Calculations on As_{Mg} (4-fold site) in low-pressure magnesium boron nitride (1 out of 18) with r²SCAN yield a substitution energy of 5.3 eV.